First-principles data

Ta4WN4Cl4 in P3m1; DFT-PBEsol; DOS near EF (about ±0.4 eV) 0.521 states/eV per atom
Pb2HfTiO6 in R3m; MACE-MPA-0 (machine-learned potential); relative energy E_rel (reference: Amm2 structure) -1.76 meV per atom
InGaPAs in R3m, +1% equibiaxial strain in (0001); DFT-PBE; computed electronic band gap 0.1 eV
AuAg2Sb in P-6m2; PBEsol+D3(BJ); DOS near EF (about ±0.2 eV) 0.330 states/eV per atom
Li6NAs in P-6m2; WC (remark: doubtful: the gap is so narrow that the bands may be inverted); electron effective mass m* 0.30 m0
alpha-ThSi2-type calcium disilicide; DFT (r2SCAN); enthalpy of formation -0.4 eV per atom; vs experiment: CaSi2 (R-3m): formation enthalpy = -151 kJ/mol
Fe3Pt2Ni3 in Pmmm, sheared by +4.5% between the [100] and [010] axes; DFT-PBE; average nearest-neighbor distance 2.558 Å; shortest center-to-vertex distance in the Fe coordination polyhedron 2.558 Å; maximum first-shell bond length around iron 2.676 Å
SiGe in R-3m; PET-OMAD-S (machine-learned potential); volume 21 Å³/atom